r2SCAN+rVV10 predicts that layered hexagonal (held flat) ZnO with Be on 25% of the cation sites (clamped to the wurtzite phase's (0001) plane at 0% biaxial strain, one quasi-random Zn36Be12O48 cell) has a mean Bader charge of Zn of 1.30 e, a mean Bader charge of Be of 1.76 e and a mean Bader charge of O of -1.42 e.
r2SCAN+rVV10 gives wurtzite-type ZnS with calcium substituted on 4.17% of the cation sites (stress-free, one quasi-random Zn46Ca2S48 cell) a mean Bader charge of Zn of 0.97 e, a mean Bader charge of Ca of 1.50 e and a mean Bader charge of S of -0.99 e.
r2SCAN+rVV10 predicts that Li/Sc co-substituted ZnO in the layered hexagonal phase, kept flat, with cation-site fractions of 8.33% and 8.33%, respectively (stress-free, one quasi-random Zn40Li4Sc4O48 cell) has a mean Bader charge of Zn of 1.30 e, a mean Bader charge of Li of 0.90 e, a mean Bader charge of Sc of 2.04 e and a mean Bader charge of O of -1.33 e.
r2SCAN+rVV10 predicts that Zr-doped layered hexagonal ZnO with charge-compensating cation vacancies (Zr on 2.08%, vacancies on 2.08% of cation sites), layers held flat (stress-free, one quasi-random Zn46ZrO48 cell) has a mean Bader charge of Zn of 1.31 e, a mean Bader charge of Zr of 2.58 e and a mean Bader charge of O of -1.31 e.